Calculated properties

When rocksalt PbSe (space group Fm-3m) (+3% uniaxial strain parallel to [001]) is calculated with GFN1-xTB (tight binding), the E_strained − E_unstrained is 19.01 meV per atom and the axial stress under uniaxial loading (tensile positive) is 7.381 GPa.

We ran DFT (PBEsol) on cubic BaF2 (-1.2% uniaxial strain parallel to [001]) and found that its E_strained − E_unstrained is 0.640 meV per atom and its axial stress under uniaxial loading (tensile positive) is -0.794 GPa.

We ran DFT (PBE) on CaLi2GeO4 (space group I-42m) (+1.5% (001) biaxial strain) and found that its E_strained − E_unstrained is 2.141 meV per atom and its average in-plane stress (σxx + σyy)/2 (tensile > 0) is 2.037 GPa.

When CsO (space group Immm) (-1.2% (001) biaxial strain) is calculated with PET-MAD-S 1.6 (machine-learned potential), the E_strained − E_unstrained is 1.244 meV per atom and the average in-plane stress (σxx + σyy)/2 (tensile > 0) is -0.640 GPa.

We ran DFT (PBEsol) on layered NbLiO2 (-0.75% (0001) biaxial strain) and found that its E_strained − E_unstrained is 2.068 meV per atom and its average in-plane stress (σxx + σyy)/2 (tensile > 0) is -4.233 GPa.

When InScN2 (space group P4/mmm) (-1% (001) biaxial strain) is calculated with PET-OMat-S (machine-learned potential), the E_strained − E_unstrained is 2.541 meV per atom and the average in-plane stress (σxx + σyy)/2 (tensile > 0) is -3.379 GPa.

When β-Sn (space group I4_1/amd) (ε_biax = +2% in the (001) plane, all other strains zero) is calculated with r2SCAN meta-GGA (remark: doubtful), the E_strained − E_unstrained is 8.818 meV per atom.

When zincblende CdTe (space group F-43m) (+0.75% (111) biaxial strain) is calculated with PET-OMat-S+D3(BJ) (machine-learned potential), the E_strained − E_unstrained is 0.678 meV per atom and the average in-plane stress (σxx + σyy)/2 (tensile > 0) is 0.442 GPa.

We ran CHGNet 0.3.0 (machine-learned potential) on ZnMgO2 (space group P-6m2) (-2% (0001) biaxial strain) and found that its E_strained − E_unstrained is 6.702 meV per atom and its average in-plane stress (σxx + σyy)/2 (tensile > 0) is -4.686 GPa.

When β-cristobalite SiO2 (space group I-42d) (-3% (110) biaxial strain) is calculated with optB88-vdW, the E_strained − E_unstrained is 7.357 meV per atom and the average in-plane stress (σxx + σyy)/2 (tensile > 0) is -2.793 GPa.

When cubic CeO2 (-1.5% (001) biaxial strain) is calculated with MS2, the E_strained − E_unstrained is 8.327 meV per atom and the average in-plane stress (σxx + σyy)/2 (tensile > 0) is -6.356 GPa.

When zinc-blende ZnSe (space group F-43m) (-1.6% biaxial strain in the (001) plane) is calculated with rSCAN, the E_strained − E_unstrained is 3.478 meV per atom and the average in-plane stress (σxx + σyy)/2 (tensile > 0) is -1.405 GPa.